r2SCAN+rVV10 run on α-cristobalite SiO2(101) with 4.9 single silanols per nm², reaction O-SiH2(NEt2)* + H2O → O-SiH2(OH)* + HNEt2 (co-reactant's ligand exchange; following O-H* + SiH2(NEt2)2 → O-SiH2(NEt2)* + HNEt2; the grafted Si is bonded to one O of the surface), 1.63 nm² cell (remark: this method missed its lab check on barriers; the saddle covers only part of the step) finished: activation barrier from the adsorbed state = 0.51 eV, transition state energy with respect to the isolated reactants = -0.19 eV, backward barrier from the adsorbed products = 0.94 eV, overall energy barrier including desorption (largest rise from any state to a later one) = 0.88 eV